Simulation summary

unsupported 16-cation-layer HfO2 (011) slab cleaved from the monoclinic P21/c phase, clean surface
functional: r2SCAN+rVV10
remark: not checked against measurements
σ_surf along the 5.09 Å cell vector (tension-positive convention): -1.57 N/m
diagonal component of the surface stress tensor perpendicular to the 5.09 Å lattice vector (tension taken as positive): 2.17 N/m
magnitude of the surface shear stress along the 5.09 Å cell edge: 0.33 N/m

4H-SiC (space group P63mc), Al on Si's site next to interstitial O, 4H polytype, charge -1, on the Si site with 4 C at 1.88 to 1.89 Å, atom: O with 1 C at 1.42 Å, 1 Si at 1.60 Å and 1 Al at 2.20 Å, part of the defect
functional: PBEsol ΔSCF on r2SCAN geometries
remark: such values missed their lab check
O 1s core-level shift with respect to O_C in the +2 charge state: -2.35 eV

bare Ge(100), with buckled dimers (p(2×2)), C atom (in C2H6In; bonded to 3 H and In; one of 2 alike) of reacted InMe3 (split into C2H6In (on Ge) and CH3 (on Ge)), coverage 0.78 per nm²
functional: HSE06 ΔSCF on r2SCAN+rVV10 geometries
remark: its lab check passed, but had no case like this; other products may be lower
BE(C 1s) relative to E_vac of the surface prior to adsorption (single-line experimental calibration): 288.48 eV

zinc-blende GaAs (space group F-43m), Vac(As)–Si(Ga) pair, spin state with total moment 1 μB for defect charge +1 and 0 μB for defect charge 0
functional: DFT-HSE06
remark: one charge is never the lowest (negative U); such energies were too low in their lab check
vertical transition energy for radiative electron capture, initial charge state +1: 0.75 eV
vertical photoionisation energy for electron release from charge state 0: 1.31 eV
vertical hole photoionization energy of the defect in charge state +1: 0.60 eV

InGaZnO4 (amorphous, low density, 5.24 g/cm³), O atom (bonded to 1 In, 1 Ga and 2 Zn; 2.98 Å from the defect) at an O vacancy holding one H (charge +1; as H on metal; the missing O was bonded to 1 In, 1 Ga and 1 Zn; nearest metals Zn at 1.9 Å, In at 2.2 Å, Zn at 2.7 Å, Ga at 2.9 Å and In at 3.2 Å)
functional: DFT-r2SCAN
remark: not checked against measurements; a learned potential made the glass; without the cell's charged background, about 0.2 eV higher per unit of positive charge; with the core hole its sign may differ
initial-state O 1s core-level shift (CLS) from the mean O binding energy in the defect-free film: 0.79 eV
initial-state ΔBE(O 1s) vs. the same atom without the defect: 0.11 eV

Gd-doped wurtzite AlN with Gd on 8.33% of cation sites, (0001) film, -3% epitaxial strain, one Al44Gd4N48 SQS supercell, single-domain state
functional: DFT (LDA)
remark: the same calculation in r2SCAN+rVV10 missed its lab check
effective d33 of a film clamped by its substrate, along the film normal: 2.93 pm/V

reaction 1/2 [RhCl(PF3)2]2(g) + 4/3 Al(CH3)3(g) → RhAl(s) + 1/3 AlCl3(g) + 2 PF3(g) + 4 CH3(g)
functional: optB88-vdW//rev-vdW-DF2
remark: this method missed its lab check, putting depositions too far uphill
electronic energy change of the reaction, ΔE: 5.10 eV
Gibbs reaction energy at 200 °C, all gases at 1 bar each: 1.58 eV
Gibbs reaction energy at 300 °C, all gases at 1 bar each: 0.95 eV
Gibbs reaction energy at 400 °C, all gases at 1 bar each: 0.33 eV

initially bare wurtzite ZnO(10-10) after replacing 4.5 O per nm² by 2 Cl apiece, reaction O(surface) + Cl2(g) → 2 Cl(surface) + 1/2 O2(g), 1.34 nm² surface cell
functional: r2SCAN+rVV10
remark: not checked against measurements; a rebuilt layer, which a real surface needn't reach
mean ΔE_rxn from zero up to this coverage: -1.81 eV

Cu(111) with one top-layer Cu atom replaced by Mn
functional: RPBE on rescaled rev-vdW-DF2 geometries
remark: the same calculation in rev-vdW-DF2 missed its lab check on pure metals
energy change on replacing one Cu with Mn (free-atom Mn and solid Cu references): -2.91 eV
seg. energy (ref. like site at depth 4.1 Å, negative favors this site): 0.05 eV

HfCp2Me2 adsorbed on hydroxylated anatase TiO2(001), with 4.7 terminal OH per nm², not dissociated, surface concentration 0.78E14 cm-2
functional: ωB97M-V//r2SCAN+rVV10
remark: not checked against measurements; the real surface's reconstruction is left out
E_slab+ads − E_slab − E_ads,free: -0.90 eV

pristine ruthenium (0001) substrate, surface Ru atom (bonded to 9 Ru, and to Sn of the adsorbate; level with the adsorbate-free surface's top heavy atom; one of 2 alike) beside intact adsorbed Sn(NMe2)4, adsorbate coverage of 0.99 per nm²
functional: RPBE ΔSCF on r2SCAN+rVV10 geometries
remark: its lab check passed, but had no case like this; partly dissociated, with a bond stretched by over 18%; at best metastable, as a reacted form is lower
ruthenium 3d5/2 electron binding energy below the Fermi level after calibration against a single experimental peak: 279.56 eV
Ru 3d5/2 BE shift from the substrate signal: -0.44 eV

fluorine incorporated interstitially at the coincidence phase boundary between Si-terminated, (111)-oriented CoSi2 and (0001)-oriented ruthenium, Γ = 1/0.86 atoms/nm², 7:13 interface supercell, twisted by 5.2°, Ru lattice strained 2% and 2%
functional: RPBE
remark: not checked against measurements; an idealized interface, with no sites tried inside the Ru
segregation energy of the most favorable segregation site, with respect to an interstitial site in bulk CoSi2 (negative for binding): -1.12 eV

amorphous SiO2 surface bearing 4.1 OH groups per nm², reaction EtSH → SEt* + H* (by S-H scission, opening one of the surface's Si-O bonds; EtSH = ethanethiol), 1.45 nm² supercell
functional: r2SCAN+rVV10
remark: one patch of a glass that a learned potential made; the slab has a lower form
d_TS(H–O) of the bond formed in the reaction: 1.16 angstrom
d_TS(S–Si) of the bond formed in the reaction: 2.46 angstrom
d_TS(S–H) of the bond cleaved in the reaction: 1.69 angstrom
d_TS(O–Si) of the bond cleaved in the reaction: 1.81 angstrom
lower bound on the imaginary frequency of the transition state: 702 cm^-1

freestanding (001)-oriented Hf0.5Zr0.5O2 thin film 6 cation layers thick, cut from the ferroelectric orthorhombic Pca2_1 phase, polar axis c, Hf and Zr in alternate planes, in-plane lattice relaxed, with areas as cut, with 1 × (OH⁻ added on the positive face and H⁺ added on the negative face) per 26 Å² cell
functional: r2SCAN on r2SCAN+rVV10 geometries
remark: not checked against measurements; rough, as the bare film leaves this phase
adsorption energy ΔE_ads of H2O on the bare slab, normalized per pair of surface charges added (negative if stabilizing): 0.761 eV

HfSiO4 on Si(001), mean line of the regular Hf atoms inside the amorphous HfSiO4 in a stack
functional: PBEsol on HSE06 geometries
remark: one small model of the interface; the frozen core made Hf's shifts 21% too large in test molecules
RMS deviation of per-atom initial-state Hf 4f shifts from their mean: 0.38 eV

AlN(0001) with 0.75 ML NH2 + 0.25 ML NH3 on the surface Al atoms, tetraisopropoxohafnium adsorbed, 1.00 nm² supercell
functional: rev-vdW-DF2//r2SCAN+rVV10
remark: not checked against measurements; crowded by its periodic images; the polar slab has an unscreened field
energy change on adsorption of the intact molecule (negative if bound): -1.14 eV